At the HSE06 on r²SCAN+rVV10 geometries level, B1-phase GaN with Li occupying 8.33% and Ti occupying 16.7% of cation sites (stress-free, Ga36Ti8Li4N48 SQS supercell, one configuration) (remark: this method missed its lab check) shows a calculated bandgap energy (counting any defect levels) of 2.37 eV.
According to HSE06 on r²SCAN+rVV10 geometries, a bilayer van der Waals heterostructure of MgCl2 on PtS2 with parallel AbC BcA stacking (site order bottom to top, uppercase = anion, coherently strained layers) (remark: not checked against measurements) has a calculated bandgap energy of 2.63 eV.
At the PBEsol level, ZrO2:Er (Pca2₁, 6.25% cation-site substitution, 1.56% of O sites vacant for charge balance) (epitaxially strained to the (111) plane of the polar phase at +2% biaxial strain, in its own lowest-energy orientation, single Zr30Er2O63 SQS) (remark: not checked against measurements; 4f levels left out) shows a calculated bandgap energy (counting any defect levels) of 3.42 eV.
At the HSE06 on r²SCAN+rVV10 geometries level, B1-phase AlN with Ca occupying 12.5% and Sn occupying 12.5% of cation sites (stress-free, Al36Ca6Sn6N48 SQS supercell, one configuration) (remark: this method missed its lab check) shows a calculated bandgap energy (counting any defect levels) of 3.46 eV.
According to HSE06 on r²SCAN+rVV10 geometries, the antipolar Pbca phase of HfO2 with Y and Mo substituted on 6.25% and 3.12% of the cation sites, respectively (stress-free, Hf29Y2MoO64 SQS supercell, one configuration) (remark: not checked against measurements) has a calculated bandgap energy (counting any defect levels) of 3.19 eV.
At the PBEsol level, scandium- and vanadium-codoped HfO2, space group Pbcn (No. 60), cation-site fractions 9.38% Sc and 9.38% V (stress-free, Hf26Sc3V3O64 SQS supercell, one configuration) (remark: not checked against measurements) shows a calculated bandgap energy (counting any defect levels) of 2.18 eV.
At the LDA level, Cd-doped wurtzite ZnO with Cd on 8.33% of cation sites ((0001)-oriented film at 0% biaxial strain, single Zn44Cd4O48 special quasirandom structure) (remark: the same calculation in HSE06 missed its lab check) shows a calculated bandgap energy (counting any defect levels) of 0.64 eV.
According to HSE06, polar orthorhombic (Pca21) Hf0.75Zr0.25O2 with Si on 3.12% of the cation sites (stress-free, Hf23Zr8SiO64 SQS supercell, one configuration) (remark: not checked against measurements) has a calculated bandgap energy (counting any defect levels) of 5.82 eV.
According to HSE06 on r²SCAN+rVV10 geometries, tetragonal (P42/nmc) Hf0.5Zr0.5O2 with Ga on 3.12% of the cation sites and P on 3.12% of the cation sites (stress-free, one quasi-random Hf15Zr15GaPO64 cell) (remark: not checked against measurements) has a calculated bandgap energy (counting any defect levels) of 5.91 eV.
At the HSE06 on r²SCAN+rVV10 geometries level, (Mg, Zr) co-doped layered hexagonal GaN with 16.7% Mg and 16.7% Zr on the cation sites, layers held flat (in-plane cell vectors of the wurtzite phase's (0001) plane scaled by 0% biaxial strain, one special quasi-random Ga32Mg8Zr8N48 cell) (remark: this method missed its lab check) shows a calculated bandgap energy (counting any defect levels) of 2.51 eV.
At the HSE06 on r²SCAN+rVV10 geometries level, Hf0.25Zr0.75O2:Mg (Pca2₁, 3.12% cation-site substitution, 1.56% of O sites vacant for charge balance) (mechanically free, single SQS configuration Zr24Hf7MgO63, uniform polarization flip, spacer layers turn polar and polar layers turn into spacers) shows a calculated bandgap energy (at the transition state) of 5.41 eV.
According to r2SCAN, layered hexagonal (held flat) Al0.67Sc0.33N with Ti on 8.33% of the cation sites and C on 8.33% of the anion sites (stress-free, one quasi-random Al28Sc16Ti4C4N44 cell) (remark: the same calculation in HSE06 missed its lab check) has a calculated bandgap energy (counting any defect levels) of 1.03 eV.
According to r2SCAN, (Zn, Ti) co-doped layered hexagonal GaN with 16.7% Zn and 16.7% Ti on the cation sites, layers held flat (in-plane cell vectors of the wurtzite phase's (0001) plane scaled by 0% biaxial strain, one special quasi-random Ga32Zn8Ti8N48 cell) (remark: the same calculation in HSE06 missed its lab check) has a calculated bandgap energy (counting any defect levels) of 1.42 eV.
At the HSE06 on r²SCAN+rVV10 geometries level, perovskite CaTiO3 with 2 Ba for Ca and 2 Hf for Ti in 8 formula units (one quasi-random cell, stress-free, space group Cc) (remark: not checked against measurements) shows a calculated bandgap energy of 4.23 eV.
At the r²SCAN+rVV10 level, (Ca, Ti) co-doped layered hexagonal GaN with 16.7% Ca and 16.7% Ti on the cation sites, layers held flat (in-plane cell vectors of the wurtzite phase's (0001) plane scaled by +2% biaxial strain, one special quasi-random Ga32Ca8Ti8N48 cell) (remark: the same calculation in HSE06 missed its lab check) shows a calculated bandgap energy (counting any defect levels) of 1.25 eV.
According to HSE06 on r²SCAN+rVV10 geometries, Ba5Hf4O13 (I4/mmm) has a calculated bandgap energy of 5.19 eV.